Task: estimate the DFT (PBE) result for Ni3Ag3Sn2 (Pmm2, no. 25) (under uniaxial strain of -0.8% in the [001] direction).
Answer: longest distance from Ni to its first shell of neighbours 3.195 Å and mean transverse strain 0.282 %

Q: What does HSE03 give for MgH2TeO5 (C2/c, no. 15)?
A: The calculated smallest direct gap is 3.994 eV.